{"compound": "orthorhombic SrZn2", "space_group": "Imma", "system": "neutral Sr vacancy (VSr), at the Sr-rich extreme", "method": "r2SCAN", "E_f (unrelaxed) [eV]": 2.28}
{"compound": "monoclinic B2Ba2CaO6", "space_group": "C2/m", "system": "substitutional Be impurity at the B site (BeB)", "method": "r2SCAN with HSE06 band edges", "remark": "further charges may be stable", "number of unpaired electrons (q = 0)": 1, "number of unpaired electrons (q = -1)": 0.00}
{"compound": "2H-aluminum nitride", "system": "vacancy-Be pair (VAl–BeAl)", "method": "HSE06", "remark": "Be_Al–v_Al can rearrange into a lower defect; v_Al can rearrange into a lower defect", "binding energy of the complex (Fermi energy at mid-gap, > 0 is attractive) [eV]": -0.47, "binding energy of the complex (neutral pair from neutral constituents, > 0 is attractive) [eV]": 0.70}
{"compound": "T′-lanthanum cuprate(001)", "space_group": "I4/mmm", "system": "a half layer of CuO2 termination above La, from the bulk band edges", "method": "HSE06", "conduction band minimum below the vacuum level [eV]": 4.68}
{"compound": "K4Er3ScO8", "space_group": "R-3m", "method": "r2SCAN with HSE06 band edges", "remark": "only lower bounds", "p-type pinning level above the valence band edge [eV]": 0.43, "n-type Fermi-level limit below the conduction band edge [eV]": 1.48}
{"compound": "Ag10Si3S11", "space_group": "P-1", "system": "S vacancy, site 2i at 0.28 0.16 0.61", "method": "r2SCAN with HSE06 band edges", "remark": "further charges may be stable", "ZPL energy for electron capture by the +2 charge state [eV]": 1.11, "reorganization energy for electron capture by the q = +2 defect [eV]": 0.57, "mean phonon energy E_ph for capture of an electron by the +2 charge state [meV]": 28, "classical barrier height E_b for radiationless electron capture at defect charge +2 [eV]": 0.13, "peak emission energy E_em for electron capture at charge +2 (if radiative) [eV]": 0.54, "emission FWHM at 300 K for electron capture in charge state +2 [eV]": 0.42}
{"compound": "In6WO12", "space_group": "R-3", "system": "In on W's site", "method": "r2SCAN with HSE06 band edges", "remark": "further charges may be stable", "number of unpaired electrons (q = +1)": 0.00, "number of unpaired electrons (q = 0)": 1, "number of unpaired electrons (q = -3)": 0.00}
{"compound": "monoclinic zirconium dioxide", "space_group": "P2_1/c", "system": "Si-Sc pair (SiZr–ScZr)", "method": "HSE06", "remark": "some electrons of Sc_Zr–Si_Zr(-3) may be the host's own", "net magnetic moment of the defect with charge -3 [μB]": 0}
{"compound": "rhombohedral FeNiO8P2(10-11)", "space_group": "R3", "system": "O termination above O, PO (out of PO2) and O", "method": "r2SCAN", "electron work function [eV]": 8.06}
{"compound": "cubic calcium indate", "space_group": "Fd-3m", "system": "H interstitial (H_i)", "method": "DD-RSH-CAM", "ε(0/+) − E_v [eV]": 4.89, "E_c − ε(0/+) [eV]": 0.05}
{"compound": "low quartz (silica)", "system": "vacancy-S pair (VO–SO)", "method": "PBE0", "remark": "S_O–v_O(-2) has rearranged away from the named sites; the host may rearrange around S_O–v_O(-2)", "ε(2-/-) − E_v [eV]": 8.11}
{"compound": "brownmillerite GaMnO5Sr2(110)", "system": "a half layer of Mn termination above SrO, from the bulk band edges", "method": "r2SCAN+U", "IP [eV]": 4.32}
{"compound": "cubic double perovskite strontium aluminum niobate", "system": "substitutional F impurity at the O site (FO)", "method": "r2SCAN with HSE06 band edges", "remark": "further charges may be stable", "zero-phonon line energy E_ZPL for capture of a hole by the defect with charge 0 [eV]": 3.70, "lattice reorganization energy λ (h⁺ capture, initial q = 0) [eV]": 0.96, "⟨ħω⟩ (h⁺ capture, initial q = 0) [meV]": 83, "S (Huang–Rhys, lower bound) for h⁺ capture at q = 0": 11.6, "classical hole capture barrier (q = 0) [eV]": 1.95, "luminescence band maximum for radiative capture of a hole by the defect with charge 0 [eV]": 2.74}
{"compound": "rhombohedral BiSSbTe2", "space_group": "R3m", "method": "HSE06", "calculated monolayer bandgap E_g [eV]": 1.26}
{"compound": "tetragonal CuFSeSr", "space_group": "P4/nmm", "system": "F vacancy (VF)", "method": "r2SCAN with HSE06 band edges", "number of unpaired electrons (q = +1)": 0.00, "number of unpaired electrons (q = 0)": 1}
{"compound": "rhombohedral Cl2GeY2", "space_group": "R-3m", "method": "r2SCAN+rVV10", "exfoliation energy (E_exf) [meV/Å^2]": 12.6, "exfoliation energy per atom [meV/atom]": 36, "exfoliation energy for a more favorable stacking order [meV/Å^2]": 13.3, "IE (monolayer) [eV]": 4.42}
{"compound": "orthorhombic Ho2S4Sr(001)", "space_group": "Pnma", "system": "S termination above S and Sr", "method": "r2SCAN", "γ_surf [J/m²]": 0.71}
{"compound": "TiTe0.476Se1.524", "space_group": "P-3m1", "system": "chemically disordered alloy", "method": "r2SCAN+rVV10", "average volume per atom [Å³ per atom]": 23.5}
{"compound": "orthorhombic Ce2Cl3N(110)", "space_group": "Ibam", "system": "a half layer of Cl termination above Cl", "method": "r2SCAN+U", "direction-averaged surface stress (tensile positive) [N/m]": 0.3}
{"compound": "β-copper(II) pyrophosphate(001)", "system": "a half layer of Cu termination above 2 O", "method": "r2SCAN", "change in distance of the outermost Cu atoms from the slab midplane on relaxation [Å]": -0.84}
{"compound": "SrGaTaO5", "space_group": "C2/c", "system": "interstitial H, in the growth that favours it most", "method": "r2SCAN with HSE06 band edges", "E_f(q = +1, E_F = E_VBM) [eV]": -2.33, "E_f(q = -1, E_F = E_VBM) [eV]": 6.13}
{"compound": "monoclinic IGZO", "space_group": "P2/m", "system": "Sn-Si pair (SnGa–SiGa), ordered alloy", "method": "r2SCAN", "remark": "at or just beyond a band edge in HSE06", "ε(0/2+) − E_v [eV]": 2.06}
{"compound": "monoclinic Bi6HfO16P2", "space_group": "C2", "system": "interstitial O (O_i)", "method": "r2SCAN with HSE06 band edges", "ZPL energy for electron capture by the -1 charge state [eV]": 2.49, "reorganization energy for electron capture by the q = -1 defect [eV]": 1.53, "mean phonon energy E_ph for capture of an electron by the -1 charge state [meV]": 48, "classical barrier height E_b for radiationless electron capture at defect charge -1 [eV]": 0.15, "peak emission energy E_em for electron capture at charge -1 (if radiative) [eV]": 0.96, "emission FWHM at 300 K for electron capture in charge state -1 [eV]": 0.75}
{"compound": "Mo0.641W0.359S2", "space_group": "R3m", "system": "chemically disordered alloy", "method": "r2SCAN+rVV10", "average Mo–S nearest-neighbor distance [Å]": 2.41, "average W–S nearest-neighbor distance [Å]": 2.40}
{"compound": "orthorhombic AlAuSe2", "space_group": "Ibam", "system": "substitutional Ba impurity at the Au site (BaAu)", "method": "r2SCAN+rVV10 with HSE06 band edges", "number of unpaired electrons (q = +1)": 0.00, "number of unpaired electrons (q = 0)": 1, "number of unpaired electrons (q = -1)": 0.00}
{"compound": "β-gallium(III) oxide", "system": "H-N pair (H_i–N_O)", "method": "PBE0", "binding energy of the complex ((N_O–H_i)[3+] formed from N_O[2+] + H_i[+], > 0 is attractive) [eV]": -0.56, "binding energy of the complex ((N_O–H_i)[2+] formed from N_O[+] + H_i[+], > 0 is attractive) [eV]": -0.22, "binding energy of the complex ((N_O–H_i)[0] formed from N_O[-] + H_i[+], > 0 is attractive) [eV]": 1.54}
{"compound": "orthorhombic Ba3PtS2(001)", "space_group": "Immm", "system": "a half layer of BaPt termination above BaS, from the bulk band edges", "method": "HSE06", "IP [eV]": 4.39}
{"compound": "rhombohedral F6Na2RbTm", "space_group": "R3", "system": "F vacancy (VF), crystallographic site 9b, atomic coordinates (0.01, 0.34, 0.13)", "method": "HSE06", "remark": "4f levels left out", "ε(0/+) − E_v [eV]": 7.17, "E_c − ε(0/+) [eV]": 1.35, "ε(-/0) − E_v [eV]": 8.08, "E_c − ε(-/0) [eV]": 0.45}
{"compound": "monoclinic HfO2", "space_group": "P21/c", "system": "Zr on Hf's site next to a vacancy of Hf", "method": "PBE0", "remark": "Zr_Hf–v_Hf(-4) may not be converged; v_Hf(-4) may not be converged", "binding energy of the complex ((Zr_Hf–V_Hf)[4-] formed from Zr_Hf[0] + V_Hf[4-], > 0 is attractive) [eV]": 0.10}
{"compound": "novgorodovaite (Ca2(C2O4)Cl2·2H2O)", "system": "Cl vacancy (VCl), at the chemical potentials of the host's decomposition phases", "method": "r2SCAN with HSE06 band edges", "remark": "further charges may be stable", "defect formation enthalpy with the Fermi energy at midgap [eV]": 1.35}
{"compound": "Y4Zr3O12", "space_group": "P1", "system": "(10-2) surface, ending in 2 O over 4 O, from the bulk band edges", "method": "r2SCAN", "conduction band minimum below the vacuum level [eV]": 1.76}
{"compound": "CaAl2Si2-type As2BaMg2", "system": "Ba vacancy (VBa)", "method": "HSE06", "ε(2-/-) − E_v [eV]": 0.37, "E_c − ε(2-/-) [eV]": 1.30}